compound, space group, theory, average net Bader charge per La atom [e], average net Bader charge per Ni atom [e], average net Bader charge per Zn atom [e], average net Bader charge per N atom [e]
LaNiZnN (lanthanum nickel zinc nitride), "P4/nmm, No. 129", r2SCAN, 1.77, -0.23, 0.05, -1.60